HSE06 ΔSCF on r²SCAN geometries gives a Zn atom (neighbours O at 1.89, 1.98, 2.01 and 2.12 Å; nearest metal Zn at 2.80 Å) in amorphous Ga-Zn-O with Ga:Zn = 1:1 (defect-free, quenched sample 2) (remark: not checked against measurements; a learned potential made the glass) a core-level Zn 2p binding-energy shift (relative to its element's mean in the defect-free film) of -0.10 eV. LAK ΔSCF on r²SCAN geometries predicts that a Zn atom (neighbours O at 1.97, 1.98, 2.05, 2.25 and 2.29 Å; nearest metal Ga at 2.92 Å) in amorphous InGaZnO4 (a-InGaZnO4) (defect-free, quenched sample 4) (remark: not checked against measurements; a learned potential made the glass) has a core-level Zn 2p binding-energy shift (relative to its element's mean in the defect-free film) of 0.22 eV. HSE06 ΔSCF on r²SCAN geometries predicts that a Zn atom (with a share of the trapped electrons; neighbours O at 1.99, 2.06 and 2.18 Å; nearest metal Zn at 2.65 Å; 3.79 Å from the defect) at interstitial H (charge -1; as a hydroxyl; nearest metals Zn at 2.4 Å, In at 2.4 Å, In at 2.8 Å, Zn at 3.0 Å and In at 3.0 Å) in amorphous In-Zn oxide (In:Zn = 1:2) (remark: not checked against measurements; a learned potential made the glass; it may ionize in a larger cell; metals trap two of the electrons, and in HSE06 such forms are almost never as stable as charge +1; without the cell's charged background, about 0.2 eV higher per unit of positive charge) has a core-level Zn 2p binding-energy shift (relative to its element's mean in the defect-free film) of 0.48 eV. HSE06 ΔSCF on r²SCAN geometries gives Zn_Ga–V_N in wurtzite gallium mononitride (charge +2, atom: Zn with 3 N at 1.93 to 1.94 Å, part of the defect) (remark: such values missed their lab check, which had only other elements) a core-level Zn 2p binding-energy shift (relative to Zn on Ga's site at charge -1) of 2.12 eV. r²SCAN ΔSCF gives the nearest metal to an H on metal at an O vacancy holding one H (charge -1; with two electrons trapped on metals) in a-In–Ga–Zn–O with cation ratio In:Ga:Zn = 1:3:6 (remark: not checked against measurements; a learned potential made the glass; without the cell's charged background, about 0.2 eV higher per unit of positive charge; some sites may ionize in a larger cell; some sites include a lasting rearrangement of the glass; most sites are probably less stable than at charge +1) a core-level Zn 2p binding-energy shift (relative to its element's mean in the defect-free film, mean over 4 sites where that is Zn) of -0.09 eV, a core-level Zn 2p binding-energy shift (relative to its element's mean in the defect-free film, lowest of 4 sites where that is Zn) of -0.31 eV and a core-level Zn 2p binding-energy shift (relative to its element's mean in the defect-free film, highest of 4 sites where that is Zn) of -0.01 eV. HSE06 ΔSCF on r²SCAN geometries predicts that a Zn atom (neighbours O at 1.97, 1.98, 2.00 and 2.16 Å; nearest metal Zn at 2.83 Å; 2.3 Å from the defect) at an O vacancy (charge +2; the missing O was bonded to 2 In and 2 Zn; nearest metals Zn at 2.3 Å, In at 2.5 Å, Zn at 2.6 Å, In at 3.1 Å and In at 3.3 Å) in a-In–Ga–Zn–O with cation ratio In:Ga:Zn = 4:2:3 (remark: not checked against measurements; a learned potential made the glass; without the cell's charged background, about 0.2 eV higher per unit of positive charge) has a core-level Zn 2p binding-energy shift (relative to its element's mean in the defect-free film) of 0.33 eV. r²SCAN ΔSCF predicts that a Zn atom (neighbours O at 2.00, 2.01 and 2.02 Å; H at 1.67 Å; nearest metal Zn at 2.80 Å; 1.67 Å from the defect) at interstitial H (charge -1; as H on metal; nearest metals Zn at 1.7 Å, Zn at 1.7 Å, Zn at 2.5 Å, Zn at 2.7 Å and Zn at 2.8 Å) in amorphous In-Zn-O with In:Zn = 1:3 (remark: not checked against measurements; a learned potential made the glass; usually not the lowest form at this charge; without the cell's charged background, about 0.2 eV higher per unit of positive charge) has a core-level Zn 2p binding-energy shift (relative to its element's mean in the defect-free film) of 0.01 eV. r²SCAN ΔSCF on HSE06 geometries gives a Zn atom (bonded to 3 O at 1.94 to 2.00 Å and 1 In at 2.75 Å; 2.1 Å from the defect's centre; 1.5 Å into the amorphous In3GaZn2O8 from the interface) at an O vacancy with added 2 H (charge +2; 2.0 Å into the amorphous In3GaZn2O8 from the interface) in a stack of a-Al2O3/a-In3GaZn2O8 stack (remark: atoms' shifts narrowly missed their lab check; one small model of the interface; includes a wider rearrangement of the stack; the passivant doesn't stay bonded at the defect) a core-level Zn 2p binding-energy shift (relative to the same atom without the defect) of 0.50 eV. HSE06 ΔSCF on r²SCAN geometries gives a Zn atom (with a share of the trapped electrons; neighbours O at 2.00, 2.05 and 2.46 Å; nearest metal Zn at 2.51 Å; 1.84 Å from the defect) at an O vacancy (charge 0; the missing O was bonded to 2 In and 2 Zn; nearest metals Zn at 1.7 Å, Zn at 1.8 Å, In at 2.4 Å, In at 2.7 Å and Zn at 2.7 Å) in a-In–Ga–Zn–O with cation ratio In:Ga:Zn = 5:1:3 (remark: not checked against measurements; a learned potential made the glass) a core-level Zn 2p binding-energy shift (relative to its element's mean in the defect-free film) of 0.14 eV. HSE06 ΔSCF gives a Zn atom (bonded to 3 O at 1.92 to 2.12 Å and 1 Cl at 2.36 Å; bonded to the added Cl; 0.2 Å into the amorphous InGa3Zn2O8 from the interface) at an O vacancy with added Cl (charge +1; 0.8 Å into the amorphous InGa3Zn2O8 from the interface) in a stack of a-Al2O3/a-InGa3Zn2O8 stack (remark: atoms' shifts narrowly missed their lab check; one small model of the interface) a core-level Zn 2p binding-energy shift (relative to the same atom without the defect) of 0.76 eV. HSE06 ΔSCF on r²SCAN geometries predicts that a Zn atom (neighbours O at 2.01, 2.03, 2.12 and 2.25 Å; H at 1.71 Å; nearest metal Zn at 2.88 Å; 1.71 Å from the defect) at an O vacancy holding two H (charge 0; as two H on metals; the missing O was bonded to 2 In and 2 Zn; nearest metals In at 2.1 Å, Zn at 2.2 Å, Zn at 2.3 Å, In at 2.3 Å and Zn at 3.3 Å) in amorphous In-Zn-O with In:Zn = 2:1 (remark: not checked against measurements; a learned potential made the glass) has a core-level Zn 2p binding-energy shift (relative to its element's mean in the defect-free film) of 0.03 eV. r²SCAN ΔSCF predicts that a Zn atom (neighbours O at 1.94, 2.01 and 2.03 Å; H at 1.67 Å; nearest metal In at 2.95 Å; 1.67 Å from the defect) at interstitial H (charge -1; as H on metal; nearest metals Zn at 1.7 Å, In at 2.0 Å, Ga at 2.7 Å, In at 3.2 Å and In at 3.3 Å) in a-In–Ga–Zn–O with cation ratio In:Ga:Zn = 2:1:1 (remark: not checked against measurements; a learned potential made the glass; usually not the lowest form at this charge; without the cell's charged background, about 0.2 eV higher per unit of positive charge) has a core-level Zn 2p binding-energy shift (relative to its element's mean in the defect-free film) of -0.09 eV. r²SCAN ΔSCF gives a Zn atom (neighbours O at 1.89, 1.95 and 2.01 Å; H at 1.71 Å; nearest metal Zn at 2.75 Å; 1.71 Å from the defect) at an O vacancy holding two H (charge 0; as two H on metals; the missing O was bonded to 1 In and 3 Zn; nearest metals Zn at 2.0 Å, Zn at 2.1 Å, In at 2.4 Å, Zn at 2.6 Å and Zn at 2.6 Å) in amorphous In-Zn oxide (In:Zn = 1:5) (remark: not checked against measurements; a learned potential made the glass) a core-level Zn 2p binding-energy shift (relative to its element's mean in the defect-free film) of 0.13 eV. r²SCAN ΔSCF gives a Zn atom (neighbours O at 1.91, 1.99, 1.99 and 2.01 Å; nearest metal Zn at 2.83 Å; 3.65 Å from the defect) at interstitial H (charge +1; as a hydroxyl; nearest metals Zn at 2.5 Å, Zn at 2.5 Å, Zn at 2.5 Å, In at 2.6 Å and In at 2.7 Å) in a-In–Ga–Zn–O with cation ratio In:Ga:Zn = 2:1:2 (remark: not checked against measurements; a learned potential made the glass; the structure isn't a minimum in HSE06; without the cell's charged background, about 0.2 eV higher per unit of positive charge) a core-level Zn 2p binding-energy shift (relative to its element's mean in the defect-free film) of -0.07 eV. HSE06 ΔSCF on r²SCAN geometries gives the nearest metal to an H on metal at interstitial H (charge -1) in a-In–Ga–Zn–O with cation ratio In:Ga:Zn = 3:1:1 (remark: not checked against measurements; a learned potential made the glass; without the cell's charged background, about 0.2 eV higher per unit of positive charge; some sites include a lasting rearrangement of the glass; most sites probably have a lower form) a core-level Zn 2p binding-energy shift (relative to its element's mean in the defect-free film, mean over 4 sites where that is Zn) of 0.08 eV, a core-level Zn 2p binding-energy shift (relative to its element's mean in the defect-free film, lowest of 4 sites where that is Zn) of -0.21 eV and a core-level Zn 2p binding-energy shift (relative to its element's mean in the defect-free film, highest of 4 sites where that is Zn) of 0.36 eV. r²SCAN ΔSCF predicts that a Zn atom (neighbours O at 1.88, 1.92 and 1.95 Å; H at 1.67 Å; nearest metal Zn at 2.96 Å; 1.67 Å from the defect) at interstitial H (charge -1; as H on metal; nearest metals Zn at 1.7 Å, In at 1.8 Å, In at 3.1 Å, Zn at 3.1 Å and In at 3.3 Å) in amorphous In-Zn oxide (In:Zn = 1:1) (remark: not checked against measurements; a learned potential made the glass; usually not the lowest form at this charge; includes a lasting rearrangement of the glass; without the cell's charged background, about 0.2 eV higher per unit of positive charge) has a core-level Zn 2p binding-energy shift (relative to its element's mean in the defect-free film) of -0.24 eV. LAK ΔSCF on r²SCAN geometries gives a Zn atom (with a share of the trapped electrons; neighbours O at 1.99, 2.00 and 2.12 Å; nearest metal Zn at 2.46 Å; 1.77 Å from the defect) at an O vacancy holding one H (charge -1; as H on metal; the missing O was bonded to 4 Zn; nearest metals Zn at 1.4 Å, Zn at 1.6 Å, Zn at 1.8 Å, Zn at 2.2 Å and Zn at 3.6 Å) in amorphous Ga-Zn oxide (Ga:Zn = 1:5) (remark: not checked against measurements; a learned potential made the glass; metals trap two of the electrons, and in HSE06 such forms are almost never as stable as charge +1; without the cell's charged background, about 0.2 eV higher per unit of positive charge) a core-level Zn 2p binding-energy shift (relative to its element's mean in the defect-free film) of 0.20 eV. LAK ΔSCF on r²SCAN geometries gives a Zn atom (neighbours O at 1.98, 1.99, 2.15 and 2.16 Å; H at 1.74 Å; nearest metal Zn at 2.60 Å; 1.74 Å from the defect) at interstitial H (charge -1; as H on metal; nearest metals Zn at 1.7 Å, Zn at 1.7 Å, Zn at 1.8 Å, In at 2.9 Å and Zn at 3.3 Å) in a-In–Ga–Zn–O with cation ratio In:Ga:Zn = 5:1:6 (remark: not checked against measurements; a learned potential made the glass; usually not the lowest form at this charge; includes a lasting rearrangement of the glass; without the cell's charged background, about 0.2 eV higher per unit of positive charge) a core-level Zn 2p binding-energy shift (relative to its element's mean in the defect-free film) of 0.21 eV. HSE06 ΔSCF on r²SCAN geometries predicts that a Zn atom (neighbours O at 1.89, 1.97, 2.00 and 2.01 Å; nearest metal In at 2.94 Å) in a-In–Ga–Zn–O with cation ratio In:Ga:Zn = 1:3:2 (defect-free, quenched sample 1) (remark: not checked against measurements; a learned potential made the glass) has a core-level Zn 2p binding-energy shift (relative to its element's mean in the defect-free film) of -0.24 eV. HSE06 ΔSCF on r²SCAN geometries gives a Zn atom (neighbours O at 1.92, 2.01 and 2.01 Å; H at 1.66 Å; nearest metal Zn at 2.57 Å; 1.66 Å from the defect) at interstitial H (charge -1; as H on metal; nearest metals Zn at 1.7 Å, Zn at 1.8 Å, Zn at 2.4 Å, Zn at 2.6 Å and Zn at 2.6 Å) in amorphous In-Ga-Zn oxide (In:Ga:Zn = 1:1:4) (remark: not checked against measurements; a learned potential made the glass; usually not the lowest form at this charge; without the cell's charged background, about 0.2 eV higher per unit of positive charge) a core-level Zn 2p binding-energy shift (relative to its element's mean in the defect-free film) of 0.20 eV. HSE06 ΔSCF on r²SCAN geometries predicts that the nearest metal to an H on metal at an O vacancy holding one H (charge -1; with two electrons trapped on metals) in a-In–Ga–Zn–O with cation ratio In:Ga:Zn = 1:1:2 (remark: not checked against measurements; a learned potential made the glass; without the cell's charged background, about 0.2 eV higher per unit of positive charge; most sites may ionize in a larger cell; most sites include a lasting rearrangement of the glass; most sites are probably less stable than at charge +1) has a core-level Zn 2p binding-energy shift (relative to its element's mean in the defect-free film, mean over 7 sites where that is Zn) of 0.19 eV, a core-level Zn 2p binding-energy shift (relative to its element's mean in the defect-free film, lowest of 7 sites where that is Zn) of -0.23 eV and a core-level Zn 2p binding-energy shift (relative to its element's mean in the defect-free film, highest of 7 sites where that is Zn) of 0.51 eV. HSE06 ΔSCF on r²SCAN geometries gives a Zn atom (neighbours O at 1.91, 1.94, 1.97 and 1.99 Å; nearest metal Ga at 2.85 Å) in a-In–Ga–Zn–O with cation ratio In:Ga:Zn = 1:2:1 (defect-free, quenched sample 4) (remark: not checked against measurements; a learned potential made the glass) a core-level Zn 2p binding-energy shift (relative to its element's mean in the defect-free film) of -0.25 eV. PBEsol ΔSCF on HSE06 geometries gives a Zn atom (bonded to 4 O at 1.96 to 2.04 Å; 1.9 Å from the defect's centre; 1.2 Å into the amorphous HfO2 from the interface) at an O vacancy with added 2 F (charge +2; 0.9 Å into the amorphous HfO2 from the interface) in a stack of a-HfO2/a-InGaZnO4 stack (remark: atoms' shifts narrowly missed their lab check; one small model of the interface; includes a wider rearrangement of the stack; atoms move off their sites) a core-level Zn 2p binding-energy shift (relative to the same atom without the defect) of 0.51 eV, an initial-state part of the Zn 2p shift (relative to the same atom without the defect) of 0.62 eV and a final-state (screening) part of the Zn 2p shift (relative to the same atom without the defect) of -0.11 eV. r²SCAN ΔSCF predicts that a Zn atom (neighbours O at 1.92, 1.98 and 2.03 Å; H at 1.71 Å; nearest metal In at 2.88 Å; 1.71 Å from the defect) at an O vacancy holding one H (charge +1; as H on metal; the missing O was bonded to 2 In, 1 Ga and 1 Zn; nearest metals Zn at 2.0 Å, In at 2.1 Å, Ga at 2.3 Å, In at 2.5 Å and Zn at 3.2 Å) in a-In–Ga–Zn–O with cation ratio In:Ga:Zn = 3:1:2 (remark: not checked against measurements; a learned potential made the glass; without the cell's charged background, about 0.2 eV higher per unit of positive charge) has a core-level Zn 2p binding-energy shift (relative to its element's mean in the defect-free film) of 0.55 eV. r²SCAN ΔSCF gives S on O's site next to a vacancy of Zn in wurtzite ZnO (P63mc) (charge 0, atom: Zn with 3 O at 1.97 to 1.98 Å and 1 S at 2.36 Å, 2.0 Å from the defect) (remark: such values missed their lab check, which had only other elements) a core-level Zn 2p binding-energy shift (relative to the perfect crystal) of 0.28 eV, an initial-state part of the Zn 2p shift (relative to the perfect crystal) of 0.66 eV and a final-state (screening) part of the Zn 2p shift (relative to the perfect crystal) of -0.38 eV. LAK ΔSCF on r²SCAN geometries predicts that a Zn atom (neighbours O at 1.99, 2.01, 2.07, 2.13 and 2.14 Å; nearest metal Ga at 2.88 Å) in a-In–Ga–Zn–O with cation ratio In:Ga:Zn = 2:2:1 (defect-free, quenched sample 5) (remark: not checked against measurements; a learned potential made the glass) has a core-level Zn 2p binding-energy shift (relative to its element's mean in the defect-free film) of 0.27 eV. HSE06 ΔSCF gives a Zn atom (bonded to 4 O at 1.94 to 2.04 Å; 2.3 Å into the amorphous In3GaZn2O8 from the interface) in a stack of a-HfO2/a-In3GaZn2O8 stack (remark: atoms' shifts narrowly missed their lab check; one small model of the interface) a core-level Zn 2p binding-energy shift (relative to the mean line inside the amorphous In3GaZn2O8) of 0.19 eV.